{"formula": "TaOF3", "sg": "Immm", "xc": "r2SCAN meta-GGA", "formation energy [eV/atom]": -3.3}
{"formula": "Tl2Sn3O7", "sg": "P-1", "xc": "DD-r2SCANH with spin-orbit coupling", "calculated energy band gap [eV]": 3.8}
{"formula": "Tc2Al2GeSi", "sg": "P4mm", "xc": "r2SCAN meta-GGA", "density ρ [g/cc]": 7.03, "energy relative to competing phases [meV/atom]": 32, "cohesive energy (E_coh) [eV/atom]": 5.24}
{"formula": "Ag3NbS4", "sg": "Pmn21", "xc": "r2SCAN meta-GGA", "density ρ [g/cc]": 4.83, "energy relative to competing phases [meV/atom]": 9, "cohesive energy (E_coh) [eV/atom]": 3.91}
{"formula": "GaSbO4", "sg": "P2_12_12", "xc": "r2SCAN+rVV10", "formation energy [eV/atom]": -1.9}
{"formula": "GdOI", "sg": "R-3m", "xc": "r2SCAN+rVV10", "net magnetization [Bohr magnetons per atom]": 0.0}
{"formula": "PbGeO3", "sg": "R-3", "xc": "r2SCAN+rVV10", "calculated energy band gap [eV]": 3.2, "experiment": "PbGeO3 (phase not stated): optical gap = 3.94 eV (powder, nanostructure, flower-like microstructures of nanorods 100-300 nm wide, optical absorption edge)"}
{"formula": "CsAu4Sn2", "sg": "Fmm2", "xc": "r2SCAN meta-GGA", "density ρ [g/cc]": 10.10, "cohesive energy (E_coh) [eV/atom]": 3.16, "DOS at the Fermi level [per eV per atom]": 0.379}